Computed values

We ran r2SCAN on V₁₂NiPt₃ (Pmmm) and found that its V 3d partial density of states at the Fermi level per eV per V atom is 1.12, its Ni 3d partial density of states at the Fermi level per eV per Ni atom is 0.94 and its Pt 5d partial density of states at the Fermi level per eV per Pt atom is 0.37. We ran r2SCAN on LaRhAu₂ (I4/mmm) and found that its La 5d partial density of states at the Fermi level per eV per La atom is 0.26, its La 4f partial density of states at the Fermi level per eV per La atom is 0.024, its Rh 4d partial density of states at the Fermi level per eV per Rh atom is 0.13 and its Au 5d partial density of states at the Fermi level per eV per Au atom is 0.019. When GdThAu₂ (Pmn2₁) is calculated with r2SCAN, the Gd 5d partial density of states at the Fermi level per eV per Gd atom is 0.94, the Gd 4f partial density of states at the Fermi level per eV per Gd atom is 0.055, the Th 6d partial density of states at the Fermi level per eV per Th atom is 1.13, the Th 5f partial density of states at the Fermi level per eV per Th atom is 0.36 and the Au 5d partial density of states at the Fermi level per eV per Au atom is 0.073. When UCuGa (P63/mmc) is calculated with r2SCAN, the U 6d partial density of states at the Fermi level per eV per U atom is 0.40, the U 5f partial density of states at the Fermi level per eV per U atom is 1.62, the Cu 3d partial density of states at the Fermi level per eV per Cu atom is 0.13, the Ga 4s partial density of states at the Fermi level per eV per Ga atom is 0.015 and the Ga 4p partial density of states at the Fermi level per eV per Ga atom is 0.18. When ScHfMo₄ (F4̄3m) is calculated with r2SCAN, the Sc 3d partial density of states at the Fermi level per eV per Sc atom is 0.62, the Hf 5d partial density of states at the Fermi level per eV per Hf atom is 0.89 and the Mo 4d partial density of states at the Fermi level per eV per Mo atom is 0.55. We ran r2SCAN on LaOsSi₃ (I4mm) and found that its La 5d partial density of states at the Fermi level per eV per La atom is 0.26, its La 4f partial density of states at the Fermi level per eV per La atom is 0.10, its Os 5d partial density of states at the Fermi level per eV per Os atom is 0.54 and its Si 3p partial density of states at the Fermi level per eV per Si atom is 0.21. We ran r2SCAN on Sc₃As₂Te (P6₃/mmc) and found that its Sc 3d partial density of states at the Fermi level per eV per Sc atom is 0.53, its As 4s partial density of states at the Fermi level per eV per As atom is 0.001, its As 4p partial density of states at the Fermi level per eV per As atom is 0.031, its Te 5s partial density of states at the Fermi level per eV per Te atom is 0.003 and its Te 5p partial density of states at the Fermi level per eV per Te atom is 0.033. We ran r²SCAN+rVV10 on SrIn₂SnBi₂ (Pmc2₁) and found that its Sr 4d partial density of states at the Fermi level per eV per Sr atom is 0.18, its In 5s partial density of states at the Fermi level per eV per In atom is 0.062, its In 5p partial density of states at the Fermi level per eV per In atom is 0.25, its Sn 5s partial density of states at the Fermi level per eV per Sn atom is 0.068, its Sn 5p partial density of states at the Fermi level per eV per Sn atom is 0.29 and its Bi 6s partial density of states at the Fermi level per eV per Bi atom is 0.032. We ran r2SCAN on CuAlAsO (P4/nmm) and found that its Cu 3d partial density of states at the Fermi level per eV per Cu atom is 0.12, its Al 3p partial density of states at the Fermi level per eV per Al atom is 0.060, its As 4s partial density of states at the Fermi level per eV per As atom is 0.025, its As 4p partial density of states at the Fermi level per eV per As atom is 0.43 and its O 2p partial density of states at the Fermi level per eV per O atom is 0.013. When NaAm₅Se₈ (I4̄) is calculated with r²SCAN+rVV10, the Am 6d partial density of states at the Fermi level per eV per Am atom is 0.16, the Am 5f partial density of states at the Fermi level per eV per Am atom is 1.86 and the Se 4p partial density of states at the Fermi level per eV per Se atom is 0.33. When MgSc₂Ta₃N₆ (C2/m) is calculated with r2SCAN, the Sc 3d partial density of states at the Fermi level per eV per Sc atom is 0.19, the Ta 5d partial density of states at the Fermi level per eV per Ta atom is 0.69 and the N 2p partial density of states at the Fermi level per eV per N atom is 0.10. When La₃PtSb (Pnma) is calculated with r²SCAN+rVV10, the La 5d partial density of states at the Fermi level per eV per La atom is 0.83, the La 4f partial density of states at the Fermi level per eV per La atom is 0.080, the Pt 5d partial density of states at the Fermi level per eV per Pt atom is 0.087, the Sb 5s partial density of states at the Fermi level per eV per Sb atom is 0.013 and the Sb 5p partial density of states at the Fermi level per eV per Sb atom is 0.090. We ran r²SCAN+rVV10 on La₁₀Ge₃Se₇ (C2/m) and found that its La 5d partial density of states at the Fermi level per eV per La atom is 0.54, its La 4f partial density of states at the Fermi level per eV per La atom is 0.10, its Ge 4s partial density of states at the Fermi level per eV per Ge atom is 0.003, its Ge 4p partial density of states at the Fermi level per eV per Ge atom is 0.19 and its Se 4p partial density of states at the Fermi level per eV per Se atom is 0.049. When Ca₂YZn₄Si₄ (Immm) is calculated with r2SCAN, the Ca 3d partial density of states at the Fermi level per eV per Ca atom is 0.37, the Y 4d partial density of states at the Fermi level per eV per Y atom is 0.97, the Zn 3d partial density of states at the Fermi level per eV per Zn atom is 0.014 and the Si 3p partial density of states at the Fermi level per eV per Si atom is 0.23. When SrAgIn₄ (Cmcm) is calculated with r2SCAN, the Sr 4d partial density of states at the Fermi level per eV per Sr atom is 0.30, the Ag 4d partial density of states at the Fermi level per eV per Ag atom is 0.046, the In 5s partial density of states at the Fermi level per eV per In atom is 0.084 and the In 5p partial density of states at the Fermi level per eV per In atom is 0.26. We ran r2SCAN on LaIr₂GeAs (P4/nmm) and found that its La 5d partial density of states at the Fermi level per eV per La atom is 0.49, its La 4f partial density of states at the Fermi level per eV per La atom is 0.058, its Ir 5d partial density of states at the Fermi level per eV per Ir atom is 0.28, its Ge 4s partial density of states at the Fermi level per eV per Ge atom is 0.021, its Ge 4p partial density of states at the Fermi level per eV per Ge atom is 0.22 and its As 4s partial density of states at the Fermi level per eV per As atom is 0.065.